Formula	Symmetry	Theory	Result
Hg3S2	C2/c, monoclinic	HSE06+D3	computed band gap 1.12 eV
Nb4O5I10	C2, monoclinic	HSE06+D3	volume 28.9 Å³ per atom